Simulation summary

## dissociative ionization of gaseous Pb(OH)3 to Pb(OH)2⁺ + OH + 2e⁻ by electron impact
B2GP-PLYP-D3(BJ)//ωB97X-D3(BJ) results
remark: not checked against measurements
thermochemical threshold at 0 K: 10.37 eV

## WCl4(AsH3) + Cl⁻ channel of DEA to gaseous WCl5(AsH3)
r²SCAN-D4//ωB97X-D3(BJ) results
remark: not checked against measurements
thermochemical threshold at 0 K: -0.74 eV

## gas-phase dissociative electron attachment e⁻ + Hdmae → (CH3)2NCHCH2OH + H⁻, parent molecule: 2-dimethylaminoethanol
r²SCAN-D4//ωB97X-D3(BJ) results
remark: not checked against measurements
thermochemical threshold at 0 K: 2.97 eV

## gas-phase dissociative electron attachment e⁻ + RuCpH → RuH + Cp⁻
B2GP-PLYP-D3(BJ)//ωB97X-D3(BJ) results
remark: not checked against measurements
thermochemical threshold at 0 K: 2.24 eV

## F atom elimination from SiFCl upon gas-phase electron capture to leave the SiCl⁻ anion
CCSD(T)//ωB97X-D3(BJ) results
remark: not checked against measurements
thermochemical threshold at 0 K: 5.11 eV

## gas-phase ion-pair formation e⁻ + GeMe2(tBu) → GeMe(tBu)⁺ + CH3⁻ + e⁻
PBE0-D3(BJ)//ωB97X-D3(BJ) results
remark: not checked against measurements
thermochemical threshold at 0 K: 9.50 eV

## formation of the YI(OH)⁺/I⁻ ion pair in electron collisions with free YI2(OH) molecules
PBE0-D3(BJ)//ωB97X-D3(BJ) results
remark: not checked against measurements
thermochemical threshold at 0 K: 6.97 eV

## gas-phase dissociative ionization e⁻ + disilazane → NSi2H6 + H⁺ + 2 e⁻
PBE0-D3(BJ)//ωB97X-D3(BJ) results
remark: not checked against measurements
thermochemical threshold at 0 K: 18.15 eV

## OH⁻ formation from gaseous TaCl4(OH) by electron-induced ion-pair dissociation, leaving TaCl4⁺
r²SCAN-D4//ωB97X-D3(BJ) results
remark: not checked against measurements
thermochemical threshold at 0 K: 9.82 eV

## V(NH2) + O⁻ channel of DEA to gaseous VO(NH2)
r²SCAN-D4//ωB97X-D3(BJ) results
remark: not checked against measurements
thermochemical threshold at 0 K: 4.85 eV

## the gas-phase dissociative ionization e⁻ + W(CO)4(SMe2) → W(CO)4 + Me2S⁺ + 2 e⁻
B2GP-PLYP-D3(BJ)//ωB97X-D3(BJ) results
remark: not checked against measurements
thermochemical threshold at 0 K: 10.44 eV

## gas-phase ion-pair formation e⁻ + AlMe(SMe) → AlMe⁺ + SMe⁻ + e⁻
r²SCAN-D4//ωB97X-D3(BJ) results
remark: not checked against measurements
thermochemical threshold at 0 K: 8.43 eV

## gas-phase dissociative ionization e⁻ + c-C4H3F5 → C4H3F4⁺ (SMILES F[C]1CC(F)C1(F)F) + F + 2 e⁻, parent molecule: 1,1,2,2,3-pentafluorocyclobutane
ωB97M-V//ωB97X-D3(BJ) results
thermochemical threshold at 0 K: 13.58 eV

## formation of the GeBr3⁺/Cl⁻ ion pair in electron collisions with free GeClBr3 molecules
B2GP-PLYP-D3(BJ)//ωB97X-D3(BJ) results
remark: not checked against measurements
thermochemical threshold at 0 K: 8.17 eV

## the gas-phase ion-pair formation e⁻ + VO(OH)3 → VO(OH)2⁺ + OH⁻ + e⁻
r²SCAN-D4//ωB97X-D3(BJ) results
remark: not checked against measurements
thermochemical threshold at 0 K: 11.23 eV

## the gas-phase ion-pair formation e⁻ + B(CH2Ph)Cl2 → BCl2⁻ + CH2Ph⁺ + e⁻
B2GP-PLYP-D3(BJ)//ωB97X-D3(BJ) results
remark: not checked against measurements
thermochemical threshold at 0 K: 9.82 eV

## SbCl + F⁻ channel of DEA to gaseous SbFCl
B2GP-PLYP-D3(BJ)//ωB97X-D3(BJ) results
remark: not checked against measurements
thermochemical threshold at 0 K: 0.97 eV

## MnO2 + Cl⁻ channel of DEA to gaseous MnO2Cl
r²SCAN-D4//ωB97X-D3(BJ) results
remark: not checked against measurements; a ground state's spin is unsure
thermochemical threshold at 0 K: -0.03 eV

## gas-phase dissociative ionization e⁻ + i-C4H10 → iPr⁺ + CH3 + 2 e⁻, parent molecule: isobutane
r²SCAN-D4//ωB97X-D3(BJ) results
thermochemical threshold at 0 K: 10.70 eV

## gas-phase dissociative ionization e⁻ + Sn(OH)(Me-amd) → Sn(OH) + Me-amd⁺ (rearranged) + 2 e⁻, Me-amd: N,N'-dimethylacetamidinato
PBE0-D3(BJ)//ωB97X-D3(BJ) results
remark: not checked against measurements
thermochemical threshold at 0 K: 11.60 eV

## electron ionization of gaseous MnH(CO) with neutral loss of MnH to leave CO⁺ and 2 free electrons
CCSD(T)//ωB97X-D3(BJ) results
remark: not checked against measurements; spin-contaminated; a ground state's spin is unsure
thermochemical threshold at 0 K: 14.48 eV

## gas-phase DEA channel Mo(PH3) + e⁻ → Mo⁻ + PH3
B2GP-PLYP-D3(BJ)//ωB97X-D3(BJ) results
remark: not checked against measurements; a species has a lower, rearranged form
thermochemical threshold at 0 K: -0.32 eV

## Ga(NH2)2 + Cl⁻ channel of DEA to gaseous GaCl(NH2)2
B2GP-PLYP-D3(BJ)//ωB97X-D3(BJ) results
remark: not checked against measurements
thermochemical threshold at 0 K: 1.04 eV

## gas-phase dissociative ionization e⁻ + MgH(OEt) → MgH⁺ + OEt + 2 e⁻
PBE0-D3(BJ)//ωB97X-D3(BJ) results
remark: not checked against measurements; a structure keeps a stray imaginary mode
thermochemical threshold at 0 K: 10.90 eV

## gas-phase ion-pair formation e⁻ + SnCl2(SMe2) → SnCl2⁻ + Me2S⁺ + e⁻
PBE0-D3(BJ)//ωB97X-D3(BJ) results
remark: not checked against measurements
thermochemical threshold at 0 K: 7.74 eV

## gas-phase dissociative ionization e⁻ + NiCl2(NHMe2) → NiCl(NHMe2) + Cl⁺ + 2 e⁻
B2GP-PLYP-D3(BJ)//ωB97X-D3(BJ) results
remark: not checked against measurements
thermochemical threshold at 0 K: 15.78 eV

## gas-phase ion-pair formation e⁻ + isoprene → CH3C(CH2)CHCH⁺ (rearranged) + H⁻ + e⁻, parent molecule: 2-methyl-1,3-butadiene
r²SCAN-D4//ωB97X-D3(BJ) results
remark: not checked against measurements
thermochemical threshold at 0 K: 10.73 eV

## the gas-phase dissociative ionization e⁻ + AlH3 → AlH2⁺ + H + 2 e⁻
B2GP-PLYP-D3(BJ)//ωB97X-D3(BJ) results
remark: not checked against measurements
thermochemical threshold at 0 K: 10.57 eV

## TaH2F + F⁻ channel of DEA to gaseous TaH2F2
ωB97M-V//ωB97X-D3(BJ) results
remark: not checked against measurements
thermochemical threshold at 0 K: 3.34 eV

## gas-phase dissociative ionization e⁻ + AlH2(NEtMe) → AlH2⁺ + NEtMe + 2 e⁻
CCSD(T)//ωB97X-D3(BJ) results
remark: not checked against measurements
thermochemical threshold at 0 K: 11.20 eV

## dissociative ionization of gaseous IrH(PF3) to IrH⁺ + PF3 + 2e⁻ by electron impact
PBE0-D3(BJ)//ωB97X-D3(BJ) results
remark: not checked against measurements; includes a large, rough spin-orbit shift
thermochemical threshold at 0 K: 11.11 eV

## e + MnO2Cl → Cl + MnO2+ + 2e (dissociative ionization, gas phase)
ωB97M-V//ωB97X-D3(BJ) results
remark: not checked against measurements; the double hybrid and the other functionals disagree; a ground state's spin is unsure
thermochemical threshold at 0 K: 13.41 eV